Simulation summary

1. C10H8N4I4 (space group P-1): r2SCAN+rVV10 electrons per atom (filled shells, C 2p) 2.7, band centre from the valence band top (filled shells, C 2p) -5.64 eV, electrons per atom (filled shells, H 1s) 0.7, band centre from the valence band top (filled shells, H 1s) -6.49 eV, electrons per atom (filled shells, N 2p) 3.3, band centre from the valence band top (filled shells, N 2p) -5.06 eV
2. Au6BaSr5 (space group Cmmm): DFT (r2SCAN) resistivity times mean free path along worst axis 13.9 ×10⁻¹⁶ Ω m²
3. Y6As3P2Te (space group C2/m): DFT (r2SCAN) states at Fermi level with spin-orbit coupling 0.17 per eV per atom
4. LaPt4Y2 (space group Immm): DFT (r2SCAN) calculated band gap with spin-orbit coupling 0.00 eV
5. Ba8Ga2Pt (space group C2/m): DFT (r2SCAN) volume 41.8 Å³ per atom
6. AgCuGe2Sr (space group I-4m2): DFT (r2SCAN) reflectance (450 nm) 41 %, reflectance (550 nm) 40 %, reflectance (633 nm) 33 %, reflectance (650 nm) 33 %
7. C16H14 (space group C2/c): r2SCAN with spin–orbit coupling valence spin splitting 0.00 meV, valence spin splitting coefficient α 0.00 eV Å, conduction spin splitting 0.00 meV, conduction spin splitting coefficient α 0.00 eV Å
8. FNaNb6O15 (space group Amm2): DFT (r2SCAN) volume 12.9 Å³ per atom
9. Co2La8Sr (space group C2/m): DFT (r2SCAN) volume 33.3 Å³ per atom
10. Al2Ga3O12Y3 (space group Ia-3d): DFT (r2SCAN) volume 11.2 Å³ per atom
11. HfRa2S2Se2 (space group I4/mmm): r2SCAN+rVV10 shifted to the HSE06 gap refractive index at 589 nm (across c) 2.81, refractive index at 589 nm (along c) 2.80
12. AgFr3K2Sb2 (space group R-3m): r2SCAN+rVV10 nearest neighbours (Ag–Sb) 2.70 Å, nearest neighbours (K–Sb) 3.63 Å, nearest neighbours (Fr–Ag) 3.72 Å, nearest neighbours (Fr–K) 3.89 Å